Within HSE06 on r²SCAN+rVV10 geometries, Li-Ga codoped zincblende ZnO with 4.17% and 4.17% of the cations replaced, respectively (fully relaxed, single Zn44Li2Ga2O48 SQS) (remark: not checked against measurements) is found to have a valence-band-edge shift from the wurtzite phase, referenced to the anions of 0.09 eV and a CBM offset from the wurtzite phase with alignment at the anions of -0.15 eV. HfCl4 adsorbed on a full inhibitor layer of 1,3-dimethylimidazol-2-ylidene (bound by IMe → C5H7N2* + ½ H2; 3.4 per nm²) on bare W(110) (1.48 nm² cell, gas at 10 Pa) was studied in transition-state theory on optB88-vdW//r²SCAN+rVV10 (remark: not checked against measurements; with estimated vibrations), where its log10 of the equilibrium site occupancy (fraction of sites) by the intact molecule at 250 °C, neglecting reactions equals -7.8.